scandium nickel carbide Sc₃NiC₄ (Immm), (100)-oriented surface, 5.1 Å film by DFT-r2SCAN => WF 3.83 eV
Co2Ni (I4/mmm), (100) surface, 4.9 Å film by DFT (LDA) => WF 4.51 eV